Computed values

tetragonal ordered Hf$_{0.25}$Zr$_{0.5}$Ti$_{0.25}$O$_2$ (I$\bar{4}$) (+2% [110] uniaxial strain) was studied in PBEsol, where its cell volume per atom equals 10.9 A^3/atom.
Within SevenNet-l3i5 (machine-learned potential), orthorhombic ordered Mg$_{0.75}$Zn$_{0.25}$F$_2$ (Immm) is found to have a bulk modulus K of 90 GPa.
tetragonal CdIn$_2$Te$_4$ (I$\bar{4}$) (same cell size and shape as CdGa$_2$Te$_4$) was studied in LDA (remark: doubtful), where its orientationally averaged electronic relative permittivity ε$_r$,∞ equals 12.44 and its long-wavelength index of refraction (isotropic average) equals 3.527.
Within PET-OMat-S (machine-learned potential), FeCoPt2 (Fm-3m) (remark: not the ground state) is found to have an E$_f$ of -0.01 eV/atom.
Sn3SiSe8 (Immm) was studied in PBE, where its density of states within about 0.4 eV of the Fermi energy equals 0.365 states/eV per atom.
Within r2SCAN+rVV10, monoclinic ordered MoSe$_{0.75}$S$_{1.25}$ (Cm) (-1.2% equibiaxial strain in (100)) is found to have a theoretical E$_g$^dir of 1.434 eV.
GaBNP (P3m1) was studied in r2SCAN+D3(BJ)-ATM, where its isotropic shear modulus μ (Hill approximation) equals 129.2 GPa, its VRH-averaged elastic modulus E equals 310.7 GPa, its C$_{11}$ equals 373.1 GPa, its C$_{12}$ equals 80.63 GPa and its C$_{13}$ equals 50.00 GPa.
MnZnSe2 (C2/m) (-2% biaxial strain in the (001) plane) was studied in PET-OMat-S (machine-learned potential), where its cell volume per atom equals 19.4 A^3/atom.
Within PBEsol, hexagonal ordered Si$_{0.5}$Ge$_{0.5}$ (P6$_3$/mmc) is found to have a density of states within about 0.2 eV of the Fermi energy of 0.363 states/eV per atom.
orthorhombic NbMoV$_2$S$_8$ (Pmmm) was studied in PBE, where its ρ equals 4.061 g/cm^3, its average nearest-neighbor distance equals 2.352 Å, its cell parameter a equals 3.251 Å, its unit-cell parameter b equals 8.260 Å, its unit-cell edge length c equals 8.332 Å and its average S-site bond length (3 nearest neighbors) equals 2.386 Å.
tetragonal ordered Sn$_{0.5}$Ge$_{0.25}$Si$_{0.25}$ (P$\bar{4}$m2) was studied in r²SCAN, where its lowest Γ-point phonon frequency excluding acoustic modes (imaginary reported as negative) equals 62.19 cm^-1.
Within HSE06@PBE, monoclinic ordered Hf$_{0.5}$Zr$_{0.5}$SnS$_4$ (C2/m) (-0.5% [010] uniaxial strain) is found to have a theoretical energy band gap of 1.20 eV.
Within GFN1-xTB (tight binding), W2MoS5Se (Cm) (-1% uniaxial strain along [010]) is found to have a hole eff. mass (directional harmonic avg.) of 1.121 m_0.
Hg5Zn3SSe7 (R3m) was studied in PET-OMat-S (machine-learned potential) (remark: without LO-TO splitting), where its highest optical phonon frequency at Γ equals 245 cm^-1.
Within PBE, orthorhombic ordered Sn$_{0.5}$Ge$_{0.5}$O$_2$ (P2$_1$2$_1$2) is found to have a cell volume per atom of 10.9 A^3/atom.
tetragonal W$_4$N$_3$ (I4/mmm) (at p = 4 GPa) was studied in revTPSS, where its density of states within about 0.2 eV of the Fermi energy equals 0.715 states/eV per atom.